At the evGW0@PBEsol level, Sr2PbS3 in Immm shows a computed energy band gap of 2.94 eV. At the DFT (PBEsol) level, Hf₃NbRu₃Co in Amm2 shows a computed energy band gap of 0.00 eV. According to HSE06 hybrid DFT, Ta₄C₃ in R3̄m (same cell size and shape as Hf₄C₃) has a computed energy band gap of 0.00 eV. According to MN12-SX, AgLaO2 in R-3m has a computed energy band gap of 3.97 eV. According to HSE06 hybrid DFT, Ge₄Si₅C₃ in Pm (under 12 GPa) has a computed energy band gap of 0.00 eV. At the DFT (PBEsol) level, URuGa₅ in P4/mmm ([001] axis strained uniaxially by +2.4%) shows a computed energy band gap of 0.00 eV. According to B1WC, Ba₃ZnN₂O in P4/mmm has a computed energy band gap of 1.37 eV. According to HSE06 hybrid DFT, Nb₄Rh₄As₃P in Pm has a computed energy band gap of 0.00 eV. According to rev-vdW-DF2, SnF3Br in Pmmn has a computed energy band gap of 1.86 eV. At the LAK level, HfBi in P6₃/mmc shows a computed energy band gap of 0.00 eV. At the HSE06 hybrid DFT level, Cr3Hf2Ta3C8 in P2/m shows a computed energy band gap of 0.00 eV. According to PBE0, H₄CrO₂Cl₂ in C2/m (up-up-down magnetic order) has a computed energy band gap of 4.62 eV.